Simulation summary

elementary step Al(CH3)2Cl* → Al(CH3)2* + Cl* on NiAl(110) (Al/Ni termination) precovered with 3.0 ethylcyclopentadienyl (EtCp) per nm², 1.64 nm² cell by rev-vdW-DF2 (remark: getting through the layer probably has a higher barrier) -> Al-Cl distance in the transition state (breaking bond) 2.70 Å, magnitude of the transition state's imaginary frequency (rigid slab) 65 cm-1, net Bader charge on the adsorbate in the transition state -0.18 e, zero-point correction to the forward barrier 0.00 eV